Computed values

r2SCAN+rVV10 gives tetragonal PdTeI (#131) a density of 6.81 g/cm³, an energy above competing phases of -36 meV/atom, a cohesive energy of 3.15 eV/atom and a states at Fermi level of 0.31 per eV per atom. PBE0 predicts that Na2CO2(C2O4) (P-1) has a volume of 12.8 Å³/atom. HSE06 predicts that LiCuS (Cmme) has a calculated least direct gap of 3.00 eV. r2SCAN gives rhombohedral ZrTa6B4C5 (#160) a volume of 10.6 Å³/atom.